| Compound | Space group | Method | Elastic shear modulus [GPa] | Modulus of elasticity [GPa] | Poisson's ratio (μ) | ρ [g/cm³] | Bulk modulus of elasticity [GPa] | A^U |
|---|---|---|---|---|---|---|---|---|
| MgMnV2O6 | Cm | r2SCAN+U | 50.3 | 134 | 0.33 | 3.66 | 127 | 0.90 |